Simulation summary

With DD-PBE0 on r2SCAN geometries, we obtain for interstitial Rh in amorphous LaAlO<sub>3</sub> (mean over the most stable site of each cell) (remark: not checked against measurements; a learned potential made the glass) a (2+/3+) charge transition level above the VBM of 2.06 eV, a (+/2+) charge transition level above the VBM of 2.84 eV and a (-/+) charge transition level above the VBM of 4.12 eV.
Calculations on F segregated at the Σ5 (310)[001] symmetric tilt grain boundary in fcc Au (Γ = 1/0.54 atoms/nm²) with r²SCAN (remark: not checked against measurements) yield a surface segregation energy from a substitutional site in bulk Au, solute at its most stable site on either fracture surface (negative if bound) of -1.15 eV.
Calculations on single Pb atom on freestanding monolayer 1H-MoTe<sub>2</sub> with an O_Te substitutional defect in the upper face with rev-vdW-DF2 on r2SCAN+rVV10 geometries (remark: the same calculation in r2SCAN+rVV10 missed its lab check; the saddle is unconfirmed) yield a ΔE<sub>TS</sub> for atom permeation, referenced to the gas-phase atom of 1.48 eV and a relative energy of the pass-through transition state (zero: adatom on pristine sheet) of 2.62 eV.
Calculations on the solute element Mn at the (110)-oriented free surface of tungsten (W) (Im-3m) (stepped (5 4 -1) surface without reconstruction, 11.6 Å terraces, steps parallel to [1-11], one first-layer W at the terrace center replaced by Mn for every 8.2 Å of step) with RPBE on rescaled PBEsol geometries yield a local magnetic moment on Mn of 2.7 μ_B.
With r²SCAN, we obtain for diffusion of the interstitial H along the (114)[1-10] symmetric tilt grain boundary in C11b MoSi2 (remark: not checked against measurements) a segregation energy relative to the same defect in bulk MoSi<sub>2</sub> (negative = favourable) of -0.83 eV.
Calculations on the dissociation of adsorbed Si<sub>3</sub>H<sub>8</sub> into adsorbed SiH<sub>3</sub>SiH<sub>2</sub> and SiH<sub>3</sub> on the Co/Si-terminated CoSi(100) surface bearing 1.3 N,N'-diisopropylacetamidinate (iPr-amd) per nm² (1.56 nm² cell, iPr-amd: N,N'-diisopropylacetamidinate) with harmonic transition-state theory on r2SCAN+rVV10//rev-vdW-DF2 (remark: the same calculation in rev-vdW-DF2 missed its lab check on clean surfaces' barriers; the slab's lower magnetic state isn't used) yield a log10 of the site-normalized backward rate constant in s⁻¹ at unit coverages, 300 °C of 0.7 and a log₁₀ of the reaction probability per gas-surface collision at 300 °C, without blocking by the layer of 0.0.
With r2SCAN with semicore states, we obtain for an In atom (bonded to 5 O at 2.08 to 2.25 Å) in amorphous indium gallium zinc oxide with an atomic ratio of In:Ga:Zn = 2:1:3 (pristine, quenched model 3) (remark: such values missed their lab check, which had only other elements; a learned potential made the glass) a ¹¹⁵In C_Q of 127 MHz.
Calculations on interstitial O in GaAlSb2 (P-4m2) (an ordered alloy) with DD-RSH-CAM (remark: a lower state may be missing; this method missed its lab check) yield a most positive thermodynamically stable charge state of 0.00 e and a q<sub>min</sub> (lowest stable charge state) of -2 e.